Calculated properties

We ran r2SCAN meta-GGA on BaAuGa [P213] and found that its mean density of states in a window of roughly ±0.4 eV centred on EF is 0.366 states/eV per atom.
We ran PET-OMAD-S (machine-learned potential) on the Ti-Ta-Mo-Rh compound TiTaMoRh [F-43m] and found that its lowest zone-centre optic mode frequency (negative when imaginary) is 158.3 1/cm.
When the (101) facet of Ir-Rh-Al compound IrRh2Al3 [P4/mmm] (11.3 Å thick) is calculated with OFR2, the workfunction is 3.94 eV.
When the Sr-Mo compound SrMo15 [Cmmm] (pair arrangement: intermediate) is calculated with PET-OMat-S (machine-learned potential), the E_int of the pair (< 0 for attraction) is -0.179 eV.
When CaZnSbH [R3m] is calculated with BLYP+D3(BJ), the volume is 20.2 Å³/atom.
We ran HSE06 hybrid DFT on the (001) facet of Y-Ni-Au compound YNiAu [P21/c] (6.8 Å thick) and found that its calculated band-gap energy is 0.00 eV.
We ran HSE06 hybrid DFT on Sn substituting for Sb in La2Cd2PSbO2 [P4mm] (1 in 4) (remark: doubtful) and found that its calculated largest spacing between adjacent energy levels near the Fermi level is 0.548 eV and its cell spin magnetic moment is 1 μB.
When the (001) surface of Y2PtSi [P21/m] (14.6 Å film) is calculated with r2SCAN meta-GGA, the workfunction is 2.31 eV.
We ran r2SCAN meta-GGA on a neutral Ir vacancy in V3Ir [Fm-3m] (32-atom cell) and found that its average nearest-neighbor outward relaxation at the defect site is -0.081 Å and its maximum atomic displacement in the host lattice is 0.081 Å.
When a neutral Ti-site vacancy in Ti-Fe-Al compound Ti2FeAl3 [P63/mmc] (36-atom supercell) is calculated with r2SCAN meta-GGA (remark: doubtful), the average nearest-neighbor outward relaxation at the defect site is 0.053 Å and the maximum atomic displacement in the host lattice is 0.295 Å.
We ran HSE06 hybrid DFT on Mn substituting for V in K2H2VOF5 [C2/c] (1 in 4) and found that its calculated ε(lowest unoccupied) − ε(highest occupied) is 2.551 eV, its cell spin magnetic moment is 10 μB and its largest on-site spin moment is 3.445 μB.
We ran r²SCAN+SOC on Ga replacing Si in calcium aluminum silicide CaAlSi [I41md] (on 1 of 10 sublattice sites) (remark: doubtful: it includes the strain energy of another functional's geometry) and found that its substitutional energy is 0.02 eV.
We ran r2SCAN meta-GGA on Pb6S5Se [C2/m] and found that its volume is 27.2 Å³/atom.
When MgTe [Cmc21] is calculated with r2SCAN meta-GGA, the effective mass of electrons is 0.19 m_0.
We ran r²SCAN+SOC on the Sr-Nb-Ir compound SrNbIr [P4/nmm] and found that its mean density of states in a window of roughly ±0.4 eV centred on EF is 0.763 states/eV per atom.
We ran MACE-MPA-0 (machine-learned potential) on Ga replacing Cu (site 1 of 2) in kesterite Cu2ZnGeTe4 (on 1 of 10 sublattice sites) and found that its substitutional energy is -0.15 eV.
We ran DFT (PBEsol) on the (10-10) facet of manganese gallium germanide Mn2Ga2Ge [P-3m1] (7.1 Å thick) and found that its mean density of states in a window of roughly ±0.2 eV centred on EF is 0.525 states/eV per atom, its spin polarization ratio near the Fermi energy is 1.67 % and its largest on-site spin moment is 3.131 μB.
When a 2D sheet of titanium palladium sulfide Ti2PdS6 [P-1] (1 ML) is calculated with HSE12, the electron affinity (EA) is 4.99 eV.
When In replacing Al in La-Y-Al compound LaYAl2 [P4/mmm] (on 1 of 16 sublattice sites) is calculated with r2SCAN meta-GGA, the unit-cell edge length a is 3.717 Å, the cell length c is 7.439 Å, the average distance from the dopant site to its 13 nearest neighbors is 3.408 Å and the ΔV/V (per-atom volumes) is 0.866 %.
When Tl2HgSiTe4 [I-42m] is calculated with DFT (PBEsol), the volume is 30.3 Å³/atom.
When CrGa2AlO6 [R3] is calculated with DFT-LDA, the largest on-site spin moment is 2.978 μB.
When the sodium uranium oxide Na2UO3 [C2/m] is calculated with HISS, the largest on-site spin moment is 1.629 μB.
We ran r²SCAN+rVV10 on vanadium replacing Zn (site 1 of 3) in cadmium mercury zinc telluride Cd3HgZn3Te7 [R3m] (on 1 of 9 sublattice sites) and found that its calculated ε(lowest unoccupied) − ε(highest occupied) is 0.175 eV.
When Ba3Sr3Bi2SbCl3 [Cm] is calculated with DFT (PBEsol) (remark: doubtful), the orientationally averaged electronic relative permittivity εr,∞ is 7.742 and the directionally averaged long-wavelength refractive index is 2.782.